Simulation summary

HSE run on ordered Hf0.5Zr0.5O2 in Pc, monoclinic, Mn_Hf, net spin 2 μB at charge +1 and 3 μB at charge 0 (remark: the spin is unsure; may be a broken-symmetry spin state; the host also self-traps holes; such energies were too low in their lab check) finished: vertical photoionization energy (hole release from charge +1) = 2.03 eV
PBE0-D3(BJ) run on gas-phase reaction ZnMe2(CO) → ZnMe2 + CO (remark: a ligand is only loosely held) finished: Zn-C distance to the leaving ligand in the reactant = 3.172 Å, total Wiberg-Mayer bond order to the leaving ligand = 0.00, Bader charge on the leaving ligand in the reactant = 0.01 e, electronic dissociation energy to unrelaxed fragments = 7 kJ/mol
HSE06-D3(BJ)//r2SCAN+rVV10 run on otherwise H-terminated 4H-SiC(0001) with bilayer steps, reaction SiH4(g) → SiH3* + H* (dissociative adsorption) at two neighbouring atoms of a step's edge (bare C and bare C), 2.62 nm² cell (remark: r2SCAN+rVV10 missed its lab check on barriers; a spin crossing wasn't calculated; its electronic state is in doubt) finished: activation barrier (from the adsorbed state) = 0.17 eV, transition-state energy (relative to the separated reactants) = -0.14 eV, reverse barrier = 4.07 eV, overall barrier (largest rise from any state to a later one) = 0.17 eV
r2SCAN+rVV10 run on cubic zinc-blende GaN with 16.7% of the cations substituted by Mg and 16.7% by Zr, stress-free, one quasi-random Ga32Mg8Zr8N48 cell finished: volume per cation site = 24.43 Å³
optB88-vdW//rev-vdW-DF2 run on reaction SiH2I2* → SiH2I* + I* on Si-terminated PtSi(011) (axes b < a < c) precovered with 3.8 CH2CHCH2 per nm², 1.58 nm² cell (remark: the same calculation in rev-vdW-DF2 missed its lab check on clean surfaces' barriers; the barrier may be too high, as the path starts above the reactants' lowest state; it binds differently on the clean surface) finished: energy of the transition state less that on the clean surface, both relative to the gas = 0.66 eV
r2SCAN ΔSCF on HSE06 geometries run on orthorhombic Hf0.5Zr0.5O2(100) film on an amorphous SiO2 substrate, Hf atom (bonded to 7 O at 1.94 to 2.31 Å; 3.8 Å from the defect's centre; 1.4 Å into the orthorhombic Hf0.5Zr0.5O2 from the interface) at interstitial H (charge +1; 1.4 Å into the amorphous SiO2 from the interface) in a stack (remark: atoms' shifts narrowly missed their lab check; one small model of the interface; the alloy is an ordered stand-in; the frozen core made Hf's shifts 21% too large in test molecules) finished: core-level Hf 4f binding-energy shift (relative to the same atom without the defect) = 0.19 eV
ωB97X-D3(BJ) run on gaseous AlH2(AsH3)⁻, singlet, anion of: (arsine)dihydridoaluminium finished: Al-H distance (center to ligand) = 1.681 Å, Al-As distance = 2.616 Å, smallest As-Al-H angle = 84 degrees, largest As-Al-H angle = 86 degrees, H-Al-H angle = 98 degrees
r²SCAN run on amorphous InGaZnO4 (a-InGaZnO4), O atom (bonded to 1 In and 2 Ga; 2.37 Å from the defect) at an O vacancy holding two H (charge +2; as one H on metal and a hydroxyl; the missing O was bonded to 2 In and 1 Ga; nearest metals Ga at 1.8 Å, In at 2.1 Å, In at 3.0 Å, Ga at 3.7 Å and Ga at 3.7 Å) (remark: such values missed their lab check; a learned potential made the glass) finished: quadrupole coupling C_Q of ¹⁷O = 5.71 MHz, field-gradient asymmetry η = 0.14
r2SCAN+rVV10//rev-vdW-DF2 run on reaction Ir(acac)3* + H* → Ir(acac)2* + Hacac* on Ir(211), Hacac: acetylacetone (enol), acac: acetylacetonate (remark: this method puts whole depositions too far uphill) finished: reaction energy (each species adsorbed separately) = -3.06 eV
r²SCAN run on chlorine-containing Σ = 7 (321)[-111] symmetrical tilt boundary in body-centred cubic Mo, interstitial, 1.08 solute atoms per nm² finished: shortest Cl-Mo distance = 2.31 Å, Bader charge of the Cl solute = -0.95 e, expansion normal to the boundary, relative to the clean one = 0.16 Å
rev-vdW-DF2 run on NF3 on NH-covered TiN(111) (θ = 1 ML NH, next-layer N sites), coverage 1.08 per nm², intact (remark: not checked against measurements; an idealized termination; at best metastable, as a reacted form is lower in r2SCAN+rVV10) finished: adsorption energy (negative if bound) = -0.15 eV
PBEsol ΔSCF on r2SCAN geometries run on monoclinic HfO2 in P21/c, interstitial Cu, charge +1, atom: Cu with 4 O at 1.91 to 2.44 Å and 4 Hf at 2.57 to 2.84 Å, part of the defect (remark: such values missed their lab check, which had only other elements) finished: core-level Cu 2p binding-energy shift (relative to Cu on Hf's site at charge -3) = 3.12 eV
HSE run on N replacing O in the TiN(001)/m-ZrO2(010)/TiN(001) stack with 5.5 additional O per square nanometre, 4.6 Å from the electrode's outer plane at interface 1, in the monoclinic ZrO2, at a site bonded to 3 Zr, 9.2×10¹³ per cm² (remark: one site in one model; not checked against measurements) finished: formation energy at the electrode's Fermi level (against N2 molecules and O2 molecules) = 3.92 eV
r2SCAN + Boltzmann transport with a constant mean free path run on Rb3Cu8Se6 in C2/m, monoclinic, r2SCAN structure, axes b < c < a (remark: not checked against measurements) finished: transverse orbital magnetoresistance Δρ/ρ (averaged over three axes, with field times mean free path at 100 T nm) = 2.5 %, transverse orbital magnetoresistance Δρ/ρ (averaged over three axes, with field times mean free path at 1000 T nm) = 59 %, longitudinal orbital magnetoresistance Δρ/ρ (averaged over three axes, with field times mean free path at 100 T nm) = 2.2 %, longitudinal orbital magnetoresistance Δρ/ρ (averaged over three axes, with field times mean free path at 1000 T nm) = 42 %
rev-vdW-DF2//r2SCAN+rVV10 run on bare Cu(111), reaction [C4H9O3P]H* + RuO4 → [C4H9O3P]ORuO2(OH)* at a full inhibitor layer of butylphosphonic acid (bound by BuPO3H2 → PC4H10O3* + ½ H2; 5.4 per nm²), 1.48 nm² cell (remark: not checked against measurements) finished: transition-state energy (relative to the separated reactants) = 0.66 eV, reaction energy (from the separated reactants to the adsorbed products) = -1.14 eV
LAK + Boltzmann transport with a constant mean free path run on TlCu4S3 in P4/mmm, tetragonal, r2SCAN structure (remark: the same calculation in r2SCAN missed its lab check; so anisotropic that a polycrystal's value can lie far from the mean) finished: apparent carrier density from the size of the mean Hall coefficient at 295 K = 0.923 ×10²² cm⁻³, Hall mobility at 295 K per nm of mean free path = 2.34 cm²/(V s)
r2SCAN ΔSCF on r2SCAN+rVV10 geometries run on bare (110) face of RuAl, C atom (in C11H22HfN3; bonded to 2 C and Hf, and to Al and Ru of the surface) of reacted HfCp(NMe2)3 (split into C11H22HfN3 (on Al and Ru) and H (on Ru)), coverage 1.00 per nm² (remark: not checked against measurements; other products may be lower) finished: core-level C 1s binding-energy shift (relative to C bonded to H, 2 C and Hf in gaseous HfCp(NMe2)3, after adding the adsorbate-free surface's work function) = -1.50 eV, initial-state part of the C 1s shift (relative to C bonded to H, 2 C and Hf in gaseous HfCp(NMe2)3, after adding the adsorbate-free surface's work function) = 1.43 eV, final-state (screening) part of the C 1s shift (relative to C bonded to H, 2 C and Hf in gaseous HfCp(NMe2)3, after adding the adsorbate-free surface's work function) = -2.93 eV
a collision-limit estimate on ωB97M-V//PBE0-D3(BJ) run on the gas-phase reaction [Pb(NEt2)2]2 → 2 Pb(NEt2)2 (remark: not checked against measurements) finished: log10 of an upper bound on the high-pressure rate constant in s⁻¹ (200 °C) = 4.5, log10 of an upper bound on the high-pressure rate constant in s⁻¹ (300 °C) = 7.4, log10 of an upper bound on the high-pressure rate constant in s⁻¹ (400 °C) = 9.4
r²SCAN run on Si3N4 in P63/m, β-Si3N4-type structure, in tension along [10-11], other stresses relaxed finished: strain energy (at 15% tensile strain) = 232.5 meV/atom, strain energy (at 17.5% tensile strain) = 310.9 meV/atom, strain energy (at 20% tensile strain) = 397.0 meV/atom, strain energy (at 22.5% tensile strain) = 489.0 meV/atom, strain energy (at 24% tensile strain) = 547.1 meV/atom, strain energy (at 25% tensile strain) = 583.5 meV/atom
HSE06 on r2SCAN geometries run on amorphous In-Zn oxide (In:Zn = 1:5), O atom (bonded to 2 In and 2 Zn; 3.68 Å from the defect) at an O vacancy (charge 0; the missing O was bonded to 1 In and 3 Zn; nearest metals Zn at 1.7 Å, Zn at 1.8 Å, Zn at 2.1 Å, In at 2.2 Å and Zn at 2.9 Å) (remark: such values missed their lab check; a learned potential made the glass; it may ionize in a larger cell) finished: quadrupole coupling C_Q of ¹⁷O = -3.40 MHz
optB88-vdW//rev-vdW-DF2 run on *AlH2Cl → *AlH2 + *Cl over Ru(0001) (remark: the same calculation in rev-vdW-DF2 missed its lab check; the saddle is mainly another motion than the bond's breaking) finished: activation barrier from the adsorbed reactant = 0.66 eV, energy of the transition state relative to the gas-phase reactant = -2.78 eV
ωB97M-V/C-PCM//B3LYP-D4 run on Ge-H cleavage reaction between the HF2⁻ anion and SiGe in aqueous media (cluster model: Ge(GeH3)2(SiH3)-H), 3 further explicit waters, etchant at 1 mol/L, direct path with no adduct (remark: this method missed its lab check) finished: Gibbs energy of the reactant complex relative to the separated reactants (25 °C) = 39.5 kJ/mol, Gibbs energy of the transition state relative to the separated reactants (Ge-F forms, Ge-H breaks and H transfer, 25 °C) = 141.5 kJ/mol, Gibbs energy of the product complex relative to the separated reactants (25 °C) = 30.7 kJ/mol
r2SCAN+rVV10 run on Ag(001)/P4mm-KNbO3(001)/Ag(001) junction in short circuit, 17 cation planes thick, ending in KO, fcc Ag strained to fit the film, abrupt single-domain model (remark: not checked against measurements) finished: lower principal strain of the electrode to fit the film (positive if tensile) = -2.8 %, higher principal strain of the electrode to fit the film (positive if tensile) = -2.8 %
r²SCAN run on a-InGaZnO (In:Ga:Zn = 1:1:4) with one O atom replaced by Cl, at an O site originally bonded to Ga at 1.85 Å, Ga at 1.85 Å, Zn at 1.92 Å, Fermi level at the conduction band minimum, against ½Cl2 and ½O2 (remark: a learned potential made the glass; not checked against measurements; one site in one model; includes a lasting rearrangement of the glass) finished: formation energy (charge -1) = 3.82 eV